## orthorhombic Fe4CoPtNi2 (Pmm2), Cr substitutional on Fe (next to 4 Co, 4 Fe, 2 Ni and 2 Pt), 1 in 16
r2SCAN meta-GGA results
remark: doubtful
net spin moment of the cell: 54.78 μB
largest spin moment on one atom: 3.160 μB

## orthorhombic SrSnO3 (Imma), Ir substitutional on Sr, 1 in 8
r2SCAN meta-GGA results
net spin moment of the cell: 3 μB